DFT results

We ran r2SCAN meta-GGA on Nb2Fe3Ir (P63/mmc) and found that its lightness (L*) is 81, its CIE a* is 0.00, its yellowness (b*) is 4 and its CIELAB chroma C* is 4.